Simulation summary

compound; case; functional; remark; result
a-InGaZnO₄ (cooling rate 3 K/ps); "Ga atom (bonded to 4 O; 3.66 Å from the defect) at an O vacancy holding one H (charge -1; as H on metal; the missing O was bonded to 2 Ga and 1 Zn; nearest metals Ga at 1.6 Å, Zn at 1.7 Å, Ga at 2.1 Å, Ga at 3.1 Å and Zn at 3.5 Å)"; LAK on r2SCAN geometries; "such values missed their lab check; a learned potential made the glass; it may ionize in a larger cell; metals trap two of the electrons, and in HSE06 such forms are almost never as stable as charge +1"; ⁷¹Ga quadrupolar coupling constant C_Q -19.3 MHz
amorphous Ga-Zn-O with Ga:Zn = 5:1; "Ga atom (neighbours O at 1.84, 1.84 and 1.85 Å; H at 1.57 Å; nearest metal Ga at 3.08 Å; 1.57 Å from the defect) at interstitial H (charge -1; as H on metal; nearest metals Ga at 1.6 Å, Ga at 2.1 Å, Ga at 3.0 Å, Ga at 3.1 Å and Zn at 3.3 Å)"; HSE06 on r2SCAN geometries; "such values missed their lab check; a learned potential made the glass; usually not the lowest form at this charge; includes a lasting rearrangement of the glass"; "⁷¹Ga quadrupolar coupling constant C_Q -13.4 MHz; EFG tensor asymmetry 0.83"
amorphous 1:2:1 indium-gallium-zinc oxide; "Ga atom (bonded to 4 O; 2.60 Å from the defect) at an O vacancy (charge +2; the missing O was bonded to 2 Ga and 1 Zn; nearest metals Zn at 2.2 Å, Ga at 2.3 Å, Ga at 2.6 Å, Zn at 3.3 Å and Zn at 3.5 Å)"; r²SCAN; "such values missed their lab check; a learned potential made the glass"; "⁷¹Ga quadrupolar coupling constant C_Q 30.5 MHz; EFG tensor asymmetry 0.34"
am-Ga₂O₃; Ga atom (bonded to 6 O at 1.90 to 2.10 Å), defect-free, quenched sample 3; r2SCAN with semicore states; "such values missed their lab check; a learned potential made the glass"; ⁷¹Ga quadrupolar coupling constant C_Q -14.8 MHz